A Cu dopant on a Si site in 4H-silicon carbide (4H polytype, charge -1, spin 1, on the hexagonal site of Si, about C3v symmetry, nucleus: C with 4 Si at 1.88 to 1.89 Å, 4.8 Å from the atom with the most spin, mean of 3 alike) was studied in HSE06 (remark: not fully relaxed), where its isotropic ¹³C hyperfine coupling a equals 2.61 MHz, its axial ¹³C hyperfine coupling b (A∥ = a + 2b) equals 0.89 MHz, its net spin on the atom (in its Voronoi cell) equals 0.014 electrons, its net s spin on the atom (in its PAW sphere) equals 0.001 electrons and its net p spin on the atom (in its PAW sphere) equals 0.008 electrons.